Simulation summary

Task: estimate the WC result for tetragonal CN₃Ti₄ (P4/mmm, no. 123).
Answer: E_f -1.71 eV per atom